Calculated properties

When Nb6Mg3O11 (P-3m1) is calculated with a fit to the RPA's screening (on r²SCAN's bands), the screening parameter μ is 1.41 Å⁻¹.

When silver aluminium telluride (AgAlTe2) (I-42d) is calculated with a fit to the RPA's screening (on r²SCAN's bands), the screening parameter μ is 1.15 Å⁻¹.

When In2BiAsS6 (Cm) is calculated with a fit to the RPA's screening (on r²SCAN's bands), the screening parameter μ is 1.25 Å⁻¹.

We ran a fit to the RPA's screening (on r²SCAN's bands) on wakefieldite (yttrium orthovanadate) and found that its screening parameter μ is 1.39 Å⁻¹.

We ran a fit to the RPA's screening (on r²SCAN's bands) on Zn2CdMgTe4 (I-42m) and found that its screening parameter μ is 1.13 Å⁻¹.

We ran a fit to the RPA's screening (on r²SCAN's bands) on InCd2AgS4 (Cm) and found that its screening parameter μ is 1.22 Å⁻¹.

When NdRb5O4 (Pmmn) is calculated with a fit to the RPA's screening (on r²SCAN's bands), the screening parameter μ is 1.22 Å⁻¹.

When Zn4MgS5 (I-4) is calculated with a fit to the RPA's screening (on r²SCAN's bands), the screening parameter μ is 1.26 Å⁻¹.

When ScLa3O6 (Ia-3) is calculated with a fit to the RPA's screening (on r²SCAN's bands), the screening parameter μ is 1.35 Å⁻¹.

When Zn3CdSe4 (P-43m) is calculated with a fit to the RPA's screening (on r²SCAN's bands), the screening parameter μ is 1.21 Å⁻¹.

We ran a fit to the RPA's screening (on r²SCAN's bands) on chalcopyrite zinc silicon phosphide (I-42d) and found that its screening parameter μ is 1.26 Å⁻¹.

We ran a fit to the RPA's screening (on r²SCAN's bands) on NaRb2SbSe4 (I-42m) and found that its screening parameter μ is 1.15 Å⁻¹.

When zinc germanate (Zn2GeO4) (Pnma) is calculated with a fit to the RPA's screening (on r²SCAN's bands), the screening parameter μ is 1.37 Å⁻¹.

We ran a fit to the RPA's screening (on r²SCAN's bands) on AlLaCaO4 (P212121) and found that its screening parameter μ is 1.37 Å⁻¹.

When Sn3SrS4 (Pm) is calculated with a fit to the RPA's screening (on r²SCAN's bands), the screening parameter μ is 1.22 Å⁻¹.

We ran a fit to the RPA's screening (on r²SCAN's bands) on CdZn4TeSe4 (Imm2) and found that its screening parameter μ is 1.20 Å⁻¹.

When InMg2AgS4 (Cm) is calculated with a fit to the RPA's screening (on r²SCAN's bands), the screening parameter μ is 1.21 Å⁻¹.

We ran a fit to the RPA's screening (on r²SCAN's bands) on Mg(BF4)F (C2/c) and found that its screening parameter μ is 1.49 Å⁻¹.

We ran a fit to the RPA's screening (on r²SCAN's bands) on Ag2CdGeTe4 (I-4) and found that its screening parameter μ is 1.13 Å⁻¹.

We ran a fit to the RPA's screening (on r²SCAN's bands) on ZnHgSe2 (I-42d) and found that its screening parameter μ is 1.18 Å⁻¹.

We ran a fit to the RPA's screening (on r²SCAN's bands) on Zn3MgO4 (Cm) and found that its screening parameter μ is 1.39 Å⁻¹.

When GaMg2AgTe4 (I-42m) is calculated with a fit to the RPA's screening (on r²SCAN's bands), the screening parameter μ is 1.12 Å⁻¹.

When ThOS (P4/nmm) is calculated with a fit to the RPA's screening (on r²SCAN's bands), the screening parameter μ is 1.41 Å⁻¹.

When V3RbO8 (P21/m) is calculated with a fit to the RPA's screening (on r²SCAN's bands), the screening parameter μ is 1.33 Å⁻¹.